{"compound": "CuCl₂", "space_group": "P4/mmm", "method": "DFT-LDA", "mean Fermi velocity [10⁵ m/s]": 4.247}
{"compound": "AlGaIn₂As₄", "space_group": "Pmm2", "method": "GGA-PBEsol", "remark": "doubtful: the gap is so narrow that the bands may be inverted", "hole mass (harmonic mean over directions) [m_e]": 0.052}
{"compound": "Ga₂Pt₃La", "space_group": "P6/mmm", "system": "+1% isotropic strain within the (0001) plane", "method": "WC", "volume [Å³/atom]": 18.4}
{"compound": "NbFeSn₂O₆", "space_group": "P4/mmm", "method": "GGA-PBEsol", "volume [Å³/atom]": 12.1}